Computed values

r2SCAN-D4//ωB97X-D3(BJ) run on gas-phase dissociative electron attachment e⁻ + PCl2(NHtBu) → PCl2 + NHtBu⁻ (remark: not checked against measurements) finished: thermochemical threshold at 0 K = 2.39 eV
r2SCAN+rVV10 run on Ru(0001)-(2×2)-O surface (0.25 ML, hcp sites), reaction RuCp2 → C10H9Ru* + H* (dissociative adsorption), 1.01 nm² cell finished: Bader partial charge of the reacting ruthenium atom at the transition state = 0.26 e, Bader partial charge of the reacting oxygen atom at the transition state = -0.94 e, Bader partial charge of the reacting carbon atom at the transition state = -0.28 e, Bader partial charge of the reacting hydrogen atom at the transition state = -0.04 e
PBE0-D3(BJ)//ωB97X-D3(BJ) run on product complex of the gas-phase protolysis Cu(Me-amd) + HI → CuI + HMe-amd, singlet; HMe-amd: N,N'-dimethylacetamidine, Me-amd: N,N'-dimethylacetamidinate (remark: not checked against measurements) finished: 298 K enthalpy referenced to the isolated reactants = -309.3 kJ mol⁻¹
PBEsol ΔSCF on r2SCAN+rVV10 geometries run on bare, unpassivated NiSi(010) (space group No. 62, Pnma setting, b shortest), Cl atom (bonded to Sn, and to Ni of the surface) of intact adsorbed SnCl4, coverage 0.89 per nm² (remark: its lab check passed, but had no case like this; the thin slab distorts; the surface is metastable, as it has a lower form; partly dissociated, with a bond stretched by over 18%; at best metastable, as a reacted form is lower) finished: Cl 2p3/2 core-electron binding energy (CEBE) from EF on a scale anchored to one measured line = 198.58 eV
ωB97M-V//ωB97X-D3(BJ) run on gas-phase dissociative ionization e⁻ + BHMe2 → BMe2 + H⁺ + 2 e⁻ (remark: not checked against measurements) finished: thermochemical threshold at 0 K = 17.91 eV
CCSD(T)//ωB97X-D3(BJ) run on ionizing electron–AlH3(C2H4) collision producing AlH3 + C2H4⁺ + 2e in the gas phase (remark: not checked against measurements) finished: thermochemical threshold at 0 K = 10.86 eV
rev-vdW-DF2 run on Al–F bond scission on Al-terminated Al3Ti(110) (*Al(CH3CH(CH2)CH3)F2 → *Al(CH3CH(CH2)CH3)F + *F) (remark: this method missed its lab check) finished: activation energy from the adsorbed reactant = 0.61 eV, saddle-point energy with respect to the gaseous reactant = -1.38 eV
HSE06 run on cubic CaF2, substitutional phosphorus on the fluorine site finished: nearest-neighbour distance dNN of P (neighbour: F), charge +6 = 1.60 Å, phosphorus displacement from the lattice site in the +6 charge state = 0.00 Å, nearest-neighbour distance dNN of P (neighbour: F), charge +4 = 1.65 Å, phosphorus displacement from the lattice site in the +4 charge state = 1.94 Å, nearest-neighbour distance dNN of P (neighbour: F), charge +2 = 1.72 Å, phosphorus displacement from the lattice site in the +2 charge state = 0.24 Å
PBEsol ΔSCF on r2SCAN+rVV10 geometries run on clean RuAl(110), C atom (in C10H8Co; bonded to H, 2 C and Co; one of 8 alike) of reacted CoCp2 (split into C10H8Co (on Ru) and 2 × H (on Ru)), coverage 1.00 per nm² (remark: its lab check passed, but had no case like this; other products may be lower) finished: C 1s core-electron binding energy (CEBE) from EF on a scale anchored to one measured line = 284.62 eV
HSE06 on r2SCAN geometries run on low-density non-crystalline InGaZnO4 (mass density 5.53 g/cm³), O atom (bonded to 1 Ga and 2 Zn; 3.25 Å from the defect) at an O vacancy holding one H (charge -1; as H on metal; the missing O was bonded to 1 In and 2 Ga; nearest metals Ga at 1.6 Å, In at 2.1 Å, Ga at 2.5 Å, Zn at 3.4 Å and In at 3.5 Å) (remark: such values missed their lab check; a learned potential made the glass; metals trap two of the electrons, and in HSE06 such forms are almost never as stable as charge +1; includes a lasting rearrangement of the glass) finished: ¹⁷O C_Q = 4.43 MHz
r2SCAN on HSE06 geometries run on m-HfO2, molybdenum in an interstitial position, charge +2, spin 1, about Ci symmetry, nucleus: Hf with 7 O at 2.03 to 2.23 Å, 3.83 Å from the atom with the most spin, mean of 2 alike (remark: hardly checked against measurements for such a metal; the ground state is unsure; the isotropic part lacks core polarization) finished: Hf-177 isotropic HFCC = 6.33 MHz, ¹⁷⁷Hf anisotropic hyperfine parameter b (A∥ = a + 2b) = 0.38 MHz
r2SCAN+rVV10 on rescaled rev-vdW-DF2 geometries run on H adatom on the Si-terminated TaSi2(10-12) surface, 1.0 H atoms/nm², most stable site (remark: the same calculation in rev-vdW-DF2 missed its lab check on pure metals) finished: adsorption energy of H relative to ½ H2(g) (negative = exothermic) = -0.41 eV
PBEsol ΔSCF on r2SCAN geometries run on HfZrO4 [Pc], F on O's site next to Si on Hf's site, polar orthorhombic phase, Hf and Zr in alternate (001) planes, charge +1, on the O site with 2 Hf at 2.04 to 2.13 Å and 1 Zr at 2.17 Å, atom: F with 1 Hf at 2.07 Å, 1 Zr at 2.19 Å and 1 O at 2.63 Å, part of the defect (remark: such values missed their lab check, which had only other elements) finished: F 1s BE shift referenced to the fluorine-on-oxygen defect with charge +1 = -0.82 eV
r2SCAN run on 3C-SiC, substitutional silver on the silicon site, neutral, 3 unpaired electrons finished: interatomic separation r(Ag-C) for the 4 C atoms closest to Ag = 2.14 Å, force constant k of the Ag–C stretch (4 nearest C atoms) = 5.8 eV/Å²
rev-vdW-DF2 run on pristine (-111) facet of monoclinic-phase ZrO2, ordered monolayer of the sulfonic acid C18H38O3S (R-SO3H → RSO3* + H*, R = octadecyl, H* on a surface anion), 2.25 molecules per nm², 1 per cell (remark: this kind of calculation missed its lab check; such tilts were far too large) finished: polar angle of the tail axis measured from the substrate normal = 67 deg
HISS run on V_O + NH complex near the a-HfO2/a-In2O3 interface, 0.0 Å into the amorphous HfO2 from interface 1 (remark: one site in one model; a lower structure may be missing; not checked against measurements) finished: energy needed to detach the bound NH as a free radical when the Fermi level lies at the conduction band minimum (CBM) of amorphous In2O3 = 3.97 eV
harmonic transition-state theory on optB88-vdW//rev-vdW-DF2 run on the reaction CH* → C* + H* on Al/Sc-terminated Al3Sc(111) precovered with 13.8 Al per nm², 1.16 nm² cell (remark: the same calculation in rev-vdW-DF2 missed its lab check on clean surfaces' barriers) finished: log10 of the forward rate coefficient in s⁻¹ at 200 °C = -1.6, log10 of the forward rate coefficient in s⁻¹ at 300 °C = 1.1, log10 of the forward rate coefficient in s⁻¹ at 400 °C = 2.9, log10 of the backward rate constant in site⁻¹ s⁻¹ at 300 °C and unit coverages = 5.9
LDA run on uncharged 180° domain wall in a CuInP2S6-type monolayer of CuInP2S6, at +2% biaxial strain, started between two rows of mobile ions, two walls per 2 cells (remark: not checked against measurements; the wall may be at a saddle, and functionals differ widely) finished: DW energy EDW (negative if the striped state is preferred) = -5.81 meV/Å, ratio of the peak polar displacement between domain walls to that of the monodomain layer = 1.02
HISS run on Cl_i in a-In-Ga-O (In:Ga = 1:1), at a site where it rests at charge -1 as a chloride ion, with Cl bonded to Ga at 2.24 Å, In at 2.49 Å, Fermi level at the conduction band minimum, against ½Cl2 (remark: a learned potential made the glass; not checked against measurements; one site in one model) finished: charged-state formation energy (q = -1) = -0.90 eV
a collision-limit estimate on ωB97M(2)//PBE0-D3(BJ) with Lindemann falloff run on gas-phase reaction Rh(EtCp)(chd) → Rh(cyclo[CH2CHCHCHCHCH])(EtCp) + H, chd: 1,3-cyclohexadiene (remark: not checked against measurements) finished: log10 of the upper limit to the rate constant in s⁻¹ at 300 °C in 100 Pa of N2 = -14.8
scalar-relativistic CCSD(T) run on an isolated pair of neutral Li and Ba atoms, lowest electronic state found, classical scattering by the repulsive part of the potential, by centre-of-mass energy (remark: not checked against measurements; less sure, as one determinant describes the pair poorly) finished: σm at 300 eV = 1.28 Å², σm at 1000 eV = 0.532 Å², σm at 3000 eV = 0.210 Å²
RPBE//rev-vdW-DF2 run on NbAl3 [I4/mmm], (213) surface, outer planes as cut: Al/Nb/Al/Al at depths of 0.0/0.4/0.7/1.1 Å, axes: 3.8 × 3.8 × 8.6 Å (remark: not checked against measurements) finished: specific surface energy (at mid-range chemical potentials) = 1.90 J/m²
scalar-relativistic PBE0 run on isolated Rh⁰–Pd⁰ atom pair, lowest electronic state found, relative to the separate atoms (remark: not checked against measurements) finished: interaction potential at an internuclear distance of 0.8 Å = 558.9 eV, interaction potential at an internuclear distance of 0.9 Å = 329.8 eV, interaction potential at an internuclear distance of 1 Å = 200.8 eV, interaction potential at an internuclear distance of 1.1 Å = 125.5 eV, interaction potential at an internuclear distance of 1.2 Å = 79.66 eV, interaction potential at an internuclear distance of 1.3 Å = 49.85 eV
r2SCAN + a Boltzmann size-effect model run on Cr3Si-type Mo3Al, (111) top surface, current in that plane and perpendicular to [10-1], single crystal with fully diffuse surfaces (remark: not checked against measurements; its bulk resistivity comes from a calculation that missed its lab check) finished: resistivity of a 5 nm wide square wire at 295 K = 47.3 uOhm cm, resistivity of a 10 nm wide square wire at 295 K = 33.8 uOhm cm, resistivity of a 20 nm wide square wire at 295 K = 27.1 uOhm cm